Simulation summary

When tris(cyclopentadienyl)lanthanum adsorbed on a full inhibitor layer of butanethiol (bound by BuSH → C4H9S* + ½ H2; 5.6 per nm²) on clean TiN(100) surface (cell footprint 1.78 nm², gas pressure set to 10 Pa) is calculated with transition-state theory on r2SCAN+rVV10 (remark: not checked against measurements; the reference layer relaxed to a lower form; with estimated vibrations), the log10 of the equilibrium fractional coverage by the intact molecule, ignoring reactions (250 °C) is -7.6. We ran ωB97M-V//r2SCAN+rVV10 on the reaction Ru(chd)(CO)2* + H2 → RuH(CO)2(chd·H)* (and then RuC8H10O2 leaves to the gas) on product state of Ru(chd)(CO)3 → Ru(chd)(CO)2* + CO on amorphous HfO2 with 6.7 OH per nm² (simulation cell cross-section 1.19 nm²) (remark: not checked against measurements; a higher saddle may lie on the way; a lower path may exist; one patch of a glass that a learned potential made) and found that its activation barrier (from the adsorbed state) is 0.88 eV and its transition-state energy (relative to the separated reactants) is 0.76 eV. We ran r2SCAN+rVV10 on the reaction HfCl4 → HfCl3* + Cl* at a full inhibitor layer of (3-aminopropyl)triethoxysilane (bound by APTES → SiC7H18NO2* + C2H5O*; 1.3 per nm²) on clean W(110) (simulation cell cross-section 1.48 nm²) (remark: not checked against measurements; from a constrained structure, not a true saddle; the inhibitors move aside, over an unknown barrier; the reference layer relaxed to a lower form; the top may be a constrained point on the way into the layer) and found that its transition-state energy (relative to the separated reactants) is -0.14 eV and its shift of the transition-state energy by the inhibitor (inhibited less uninhibited surface, each at its best site) is 2.88 eV. We ran transition-state theory on rev-vdW-DF2//r2SCAN+rVV10 on the reaction Ru(EtCp)2 → C14H17Ru* + H* (by C-H scission; Ru(EtCp)2 = bis(ethylcyclopentadienyl)ruthenium) on bare Cu(110) (1.08 nm² cell, gas at 10 Pa) (remark: this method missed its lab check on sticking probabilities; crowded by its periodic images) and found that its Arrhenius activation energy of the reaction from the adsorbed state (250 °C) is 0.84 eV and its log10 of the rate constant of the reaction from the adsorbed state in s⁻¹ (250 °C) is 4.4. When the reaction [C6H4FN]H* + Ru(EtCp)2 → [C6H4FN]Ru(EtCp)* + EtCpH (Ru(EtCp)2 = bis(ethylcyclopentadienyl)ruthenium) at a full inhibitor layer of FC6H4NH2 (bound by FC6H4NH2 → C6H5NF* + ½ H2; 2.5 per nm²) on clean Ru(0001) (cell footprint 1.57 nm², gas pressure set to 10 Pa) is calculated with transition-state theory on r2SCAN+rVV10 (remark: not checked against measurements; with estimated vibrations), the log10 of the prefactor of the reaction from the adsorbed state in s⁻¹ (250 °C) is 12.8 and the log10 of the rate constant of the reaction from the adsorbed state in s⁻¹ (250 °C) is -11.7. When the reaction OMe* + MoCl5 → Cl* + MoCl4(OMe) on (101)-oriented α-cristobalite SiO2 capped with 4.9 OCH3 per nm² of surface (cell footprint 1.63 nm², gas pressure set to 10 Pa) is calculated with transition-state theory on rev-vdW-DF2//r2SCAN+rVV10 (remark: this method missed its lab check on sticking probabilities; an approximate top, which may be no true saddle; with estimated vibrations), the log10 of the net rate per site in s⁻¹, ignoring competing reactions (150 °C) is -10.1, the log10 of the net rate per site in s⁻¹, ignoring competing reactions (250 °C) is -8.6, the log10 of the net rate per site in s⁻¹, ignoring competing reactions (350 °C) is -7.6 and the log10 of the net rate per site in s⁻¹, ignoring competing reactions (450 °C) is -6.8. When (cyclopentadienyl)indium adsorbed on a full inhibitor layer of (dimethylamino)trimethylsilane (bound by SiMe3(NMe2) + H* → SiC3H9* + C2H7N; 2.7 per nm²), less one molecule per cell, on amorphous Al2O3 with 7.2 OH per 100 Å² of surface (simulation cell cross-section 1.11 nm²) is calculated with optB88-vdW//r2SCAN+rVV10 (remark: not checked against measurements; one patch of a glass that a learned potential made; the slab has a lower form), the molecular adsorption energy (negative if bound) is -1.04 eV.